Cd₂SCl₂ (space group P3̄m1, trigonal) | r2SCAN+rVV10 | D_calc 4.78 g/cc | E_hull (compound itself excluded from the hull) 18 meV/atom | cohesive energy (E_coh) 2.83 eV atom⁻¹
MoTeO6 (space group C2/c) | r2SCAN+U | D_calc 5.50 g/cc | E_hull (compound itself excluded from the hull) 24 meV/atom
Ge₁₇Se₂ (space group R3̄m, rhombohedral) | r2SCAN+rVV10 | D_calc 5.28 g/cc | E_hull (compound itself excluded from the hull) 31 meV/atom | cohesive energy (E_coh) 3.94 eV atom⁻¹
CHS3 (space group P21) | r2SCAN+rVV10 | D_calc 1.95 g/cc | E_hull (compound itself excluded from the hull) 44 meV/atom | cohesive energy (E_coh) 3.86 eV atom⁻¹
Fe₄SnSb (space group P6̄2m, hexagonal) | DFT (r2SCAN) | D_calc 6.95 g/cc | E_hull (compound itself excluded from the hull) 134 meV/atom | cohesive energy (E_coh) 3.95 eV atom⁻¹ | DOS at E_F 0.43 per eV per atom
BaGdO2F (space group Imma) | DFT (r2SCAN) | D_calc 6.55 g/cc | E_hull (compound itself excluded from the hull) 98 meV/atom | cohesive energy (E_coh) 6.12 eV atom⁻¹
LiCa₂YS₄ (space group Cmmm, orthorhombic) | DFT (r2SCAN) | D_calc 2.86 g/cc | cohesive energy (E_coh) 4.99 eV atom⁻¹
MgAs₂O₆ (space group C2/c, monoclinic) | DFT (r2SCAN) | D_calc 3.90 g/cc | E_hull (compound itself excluded from the hull) 28 meV/atom | cohesive energy (E_coh) 4.46 eV atom⁻¹
ytterbium(II) oxide (space group Fm3̄m, cubic) | DFT (r2SCAN) | D_calc 11.56 g/cc | cohesive energy (E_coh) 5.61 eV atom⁻¹ | DOS at E_F 0.509 per eV per atom
monoclinic NbTe2 (space group C2/m) | r2SCAN+rVV10 | D_calc 7.21 g/cc | E_hull (compound itself excluded from the hull) -52 meV/atom | cohesive energy (E_coh) 4.44 eV atom⁻¹ | DOS at E_F 0.38 per eV per atom [experiment: density = 7.6 g/cm³]
Ba2HfTaO6 (space group P4/mmm) | DFT (r2SCAN) | D_calc 8.58 g/cc | E_hull (compound itself excluded from the hull) 36 meV/atom | cohesive energy (E_coh) 6.93 eV atom⁻¹ | DOS at E_F 0.20 per eV per atom
Ba₃AuO₄ (space group I4/mmm, tetragonal) | r2SCAN+rVV10 | D_calc 7.22 g/cc | E_hull (compound itself excluded from the hull) 51 meV/atom | cohesive energy (E_coh) 4.99 eV atom⁻¹
Cu₃WAsSe₃ (space group I4̄3m, cubic), ISPIN = 1 | DFT (r2SCAN) | D_calc 6.49 g/cc | cohesive energy (E_coh) 4.05 eV atom⁻¹
Lu₂ZnSe₄ (space group P6₃mc, hexagonal) | DFT (r2SCAN) | D_calc 6.73 g/cc | E_hull (compound itself excluded from the hull) 28 meV/atom | cohesive energy (E_coh) 4.60 eV atom⁻¹
ThGa₂ (space group P6/mmm, hexagonal), ISPIN = 1 | r2SCAN+rVV10 | D_calc 9.37 g/cc | cohesive energy (E_coh) 4.88 eV atom⁻¹ | DOS at E_F 0.193 per eV per atom
Ga2Ti2Sn2O9 (space group Pbcn) | DFT (r2SCAN) | D_calc 4.98 g/cc | cohesive energy (E_coh) 5.48 eV atom⁻¹
CsRbBa₂Hf₂Ta₂O₁₂ (space group Pmma, orthorhombic) | DFT (r2SCAN) | D_calc 7.63 g/cc | E_hull (compound itself excluded from the hull) 50 meV/atom | cohesive energy (E_coh) 6.63 eV atom⁻¹
NaTi₉Ta₄NS₂₅ (space group P3, trigonal) | DFT (r2SCAN) | D_calc 3.72 g/cc | E_hull (compound itself excluded from the hull) 29 meV/atom | cohesive energy (E_coh) 5.25 eV atom⁻¹ | DOS at E_F 0.32 per eV per atom
ZnPTeO₅F (space group P2₁, monoclinic) | r2SCAN+D4 | D_calc 4.89 g/cc
LuScAs₂ (space group I4₁/amd, tetragonal) | DFT (r2SCAN) | D_calc 7.07 g/cc | E_hull (compound itself excluded from the hull) 11 meV/atom | cohesive energy (E_coh) 5.16 eV atom⁻¹ | DOS at E_F 0.10 per eV per atom
Pb₂AcBr₂F₅ (space group P6₃/mmc, hexagonal) | r2SCAN+rVV10 | D_calc 6.88 g/cc | E_hull (compound itself excluded from the hull) 87 meV/atom | cohesive energy (E_coh) 4.64 eV atom⁻¹
Zr2TeI2 (space group P-62c) | rev-vdW-DF2 | D_calc 6.53 g/cc | E_hull (compound itself excluded from the hull) 16 meV/atom | DOS at E_F 0.11 per eV per atom
HfTi2N3 (space group P-3m1) | DFT (r2SCAN) | D_calc 8.55 g/cc | E_hull (compound itself excluded from the hull) 37 meV/atom | cohesive energy (E_coh) 6.91 eV atom⁻¹ | DOS at E_F 0.36 per eV per atom
Tb₆Ni₁₄B₄C (space group Amm2, orthorhombic), ISPIN = 1 | DFT (r2SCAN) | D_calc 9.42 g/cc | DOS at E_F 0.434 per eV per atom